Calculations on restructured a-InGaZnO4 with OH groups after adsorption of 3.4 HCl molecules per nm² (surface unit cell of 1.16 nm²) with r²SCAN+rVV10 (remark: a rebuilt layer, which a real surface needn't reach; from a provisional projection; one patch of a glass that a learned potential made) yield an avg. ICOHP (Zn–O back bonds, intact), before modification, surface Zn binding 1 added Cl of -2.01 eV and an ICOHP_avg,after of retained Zn–O back bonds for surface Zn coordinated by 1 added Cl of -1.79 eV.
Calculations on initially bare monoclinic HfO2(-111), after replacing 5.3 O per nm² by 2 Br each (1.31 nm² cell) with r²SCAN+rVV10 (remark: a rebuilt layer, which a real surface needn't reach; from a provisional projection) yield an avg. ICOHP (Hf–O back bonds, intact), before modification, surface Hf binding 1 added Br of -4.72 eV and an ICOHP_avg,after of retained Hf–O back bonds for surface Hf coordinated by 1 added Br of -4.72 eV.
Calculations on α-cristobalite SiO2(101) with 4.9 single silanols per nm², after replacing 0.6 OH per nm² by Cl (surface unit cell of 1.63 nm²) with r²SCAN+rVV10 (remark: from a provisional projection) yield an avg. ICOHP (Si–O back bonds, intact), before modification, surface Si binding 1 added Cl of -9.00 eV and an ICOHP_avg,after of retained Si–O back bonds for surface Si coordinated by 1 added Cl of -8.97 eV.